Computed values

At the HSE06 hybrid DFT level, trigonal Zn₈CS₇ (P3m1) (middle impurity pair) shows a theoretical largest Eg near the Fermi energy of 2.964 eV and a theoretical HOMO-LUMO gap of 0.000 eV.
At the r2SCAN+D3(BJ) level, monoclinic magnesium tin zinc oxide (Mg₃Sn₂ZnO₆) (Pm) shows a lattice parameter a of 3.809 angstrom, a unit-cell edge length b of 4.106 angstrom and a c lattice constant of 9.662 angstrom.
At the revTPSS level, rhombohedral CdSbO₃ (R3) shows a conduction-band effective mass of 1.04 m₀.
According to r2SCAN+D3(BJ), the (010) face of orthorhombic Y-Pd-Ga compound YPdGa₂ (Cmcm) (slab thickness = 15.0 Å) has a surface energy per unit area of 1.50 J m⁻².
At the r2SCAN meta-GGA level, V5GaGe2 (C2/c) shows a lattice parameter a of 10.68 angstrom, a unit-cell edge length b of 9.549 angstrom and a c lattice constant of 4.785 angstrom.
According to DFT (PBEsol), Sn on the In site in cubic yttrium indium oxide (Y₃InO) (Pm3̄m) (sublattice concentration 1/8) has a ΔE_sub of -0.23 eV.
At the PBEsol+DMFT level, Mn2Co2SiGe (Pmn21) shows a theoretical electronic band gap of 0.00 eV.
According to TPSSh, rhombohedral Sb₄Te₃ (R3̄m) (remark: doubtful) has a theoretical largest Eg near the Fermi energy of 0.330 eV and a theoretical HOMO-LUMO gap of 0.330 eV.